Simulation summary

According to PBEsol, Ta₃Ti₂V₂C₇ (R3̄m) ((112̄0)-plane biaxial strain: +1.5%, cell clamped out of plane) has a density of states within about 0.4 eV of the Fermi level of 0.368 states/eV per atom, an energy relative to the unstrained cell of 10.28 meV/atom and a mean in-plane stress, positive in tension of 10.61 GPa.

According to PBE+U, TlVF4 (C2/c) has a lattice constant a of 13.78 Å, a lattice constant b of 5.347 Å, a lattice constant c of 5.596 Å and a β of the conventional cell of 106.4 °.